Calculated properties

RPBE//rev-vdW-DF2 gives the TaCl2* + H* -> TaCl* + HCl* step on the Al-terminated Al3Ta(110) slab (remark: this method puts whole depositions too far uphill) a reaction energy (each species adsorbed separately) of 1.39 eV.
r2SCAN ΔSCF on r2SCAN+rVV10 geometries gives a C atom (bonded to H, N and C; one of 2 alike) of intact adsorbed pyridine on amorphous Al2O3 with a surface OH density of 7.2 nm⁻² (coverage 0.90 per nm²) (remark: not checked against measurements; one small patch, and a learned potential made the glass; the surface is metastable, as it has a lower form) an initial-state part of the C 1s shift (relative to C bonded to H, N and C in gaseous pyridine) of 1.23 eV.
HSE06 (relaxed in HSE06) gives interstitial fluorine in amorphous gallium zinc oxide (Ga:Zn = 1:2) (at a site where it rests at charge -1 as a fluoride ion, with F bonded to Zn at 2.04 Å, Zn at 2.11 Å, Zn at 2.15 Å, Fermi level at the conduction band minimum, against ½F2) (remark: a learned potential made the glass; not checked against measurements; one site in one model) a formation energy (charge -1) of -3.56 eV.
PBEsol on HSE06 geometries predicts that a Hf monovacancy (VHf) in monoclinic hafnium oxide (P21/c) (charge -1, spin 1/2, about C1 symmetry, nucleus: Hf with 7 O at 1.91 to 2.73 Å, 2.73 Å from the atom with the most spin) (remark: the state is in doubt) has a net spin on the atom (in its Voronoi cell) of -0.004 electrons.
PBE0-D3(BJ)//ωB97X-D3(BJ) predicts that the gas-phase ion-pair formation e⁻ + MoO2(Me-amd)2 → MoO(Me-amd)2⁺ + O⁻ + e⁻ (Me-amd: N,N'-dimethylacetamidinato) (remark: not checked against measurements) has a thermochemical threshold energy at 0 K of 9.06 eV.
hybrid DFT (HSE06) predicts that Mg-vacancy-assisted migration of Mg-site Ni in magnesium oxide (MgO) (Fm-3m) (path: the lowest for long-range travel, charge -2) (remark: a rival form or path lies close; the supercell may bias an open shell's anisotropy; not checked against measurements) has a slope of the migration barrier with tensile biaxial strain in the (001) plane (minimum over orientations) of -145 meV/%, a slope of the migration barrier with tensile biaxial strain in the (001) plane (maximum over orientations) of -42 meV/%, a slope of the migration barrier with tensile strain under uniaxial stress along [110] (minimum over orientations) of -139 meV/% and a slope of the migration barrier with tensile strain under uniaxial stress along [110] (maximum over orientations) of 1 meV/%.
transition-state theory on r2SCAN+rVV10 gives the reaction HfCl4 → HfCl3* + Cl* at a full inhibitor layer of isopropanol (bound by iPrOH → C3H7O* + ½ H2; 3.8 per nm²), less one molecule per cell, on bare ruthenium(0001) (1.57 nm² cell, gas at 10 Pa) (remark: not checked against measurements; a higher saddle may lie on the way; no saddle was found; the inhibitors move aside, over an unknown barrier; the product can fall back, so it assumes a further step that takes 1 s; the products lie above the transition state; with estimated vibrations) a log10 of the net rate per site in s⁻¹, ignoring competing reactions (150 °C) of -12.7, a log10 of the net rate per site in s⁻¹, ignoring competing reactions (250 °C) of -10.2 and a log10 of the net rate per site in s⁻¹, ignoring competing reactions (350 °C) of -8.6.
r2SCAN+rVV10 predicts that Si(110), with one H on each top Si atom, after replacing 7.2 H per nm² by Cl (1.25 nm² cell) (remark: from a provisional projection) has a mean Cl-Si ICOHP (added Cl bonded to 1 Si) of -7.07 eV and a mean Cl-Si bond order ICOBI (added Cl bonded to 1 Si) of 0.89.